{"formula": "Pnma Pt2Ge3(100) on Fm-3m Pb(111)", "xc": "r2SCAN+rVV10", "work of separation [J/m²]": 2.03, "shortest distance across [Å]": 2.85, "contact potential [eV]": 1.02}
{"formula": "Fm-3m Li2S(111) on F-43m AlP(111)A, fit 2", "xc": "r2SCAN+rVV10", "work of separation [J/m²]": 1.12, "shortest distance across [Å]": 2.40, "interface dipole [eV]": -1.96}
{"formula": "hexagonal Dy(0001)/cubic TaN(100) interface", "xc": "r2SCAN+rVV10", "work of separation [J/m²]": 2.96, "shortest distance across [Å]": 2.26, "contact potential [eV]": 0.264}
{"formula": "orthorhombic CaNb2O4(010)/hexagonal ZnO(11-20) interface", "xc": "r2SCAN+rVV10", "work of separation [J/m²]": 1.64, "shortest distance across [Å]": 2.08, "interface dipole [eV]": -2.12}
{"formula": "hexagonal MoN(10-10)/tetragonal HfO2(001) interface", "xc": "r2SCAN+rVV10", "remark": "this method failed a lab check: work of separation", "work of separation [J/m²]": 2.57}
{"formula": "α2-Ti3Al(0001)/hexagonal Ho(0001) interface", "xc": "r2SCAN+rVV10", "work of separation [J/m²]": 3.27, "shortest distance across [Å]": 2.86, "contact potential [eV]": 1.10}
{"formula": "PbFCl-type LaSF(101)/orthorhombic CoAsS(010) interface, fit 3", "xc": "r2SCAN+rVV10", "work of separation [J/m²]": 1.09, "shortest distance across [Å]": 2.30, "interface dipole [eV]": -0.226}
{"formula": "cubic NbN(100)/hexagonal CaTa4O11(10-12) interface", "xc": "r2SCAN+rVV10", "remark": "this method failed a lab check: work of separation", "work of separation [J/m²]": 1.61}
{"formula": "orthorhombic ScSi(001)/cubic LaNi2(110) interface", "xc": "r2SCAN+rVV10", "work of separation [J/m²]": 2.71, "shortest distance across [Å]": 2.24, "contact potential [eV]": 0.787}
{"formula": "β-K2SO4(100)/cubic ZnGa2O4(111) interface", "xc": "r2SCAN+rVV10", "work of separation [J/m²]": 1.38, "shortest distance across [Å]": 1.87, "interface dipole [eV]": -1.22}
{"formula": "F-43m AlP(110) on Cmcm AgCuS(010)", "xc": "r2SCAN+rVV10", "work of separation [J/m²]": 1.13, "shortest distance across [Å]": 2.21, "interface dipole [eV]": -0.507}
{"formula": "hexagonal Tm(0001)/cubic TiN(100) interface", "xc": "r2SCAN+rVV10", "work of separation [J/m²]": 2.56, "shortest distance across [Å]": 2.32, "contact potential [eV]": 0.631}